Compound  Symmetry  Theory  Formation enthalpy [eV per atom]
rhombohedral MnWF₆  R3̄, #148  PW91  -2.4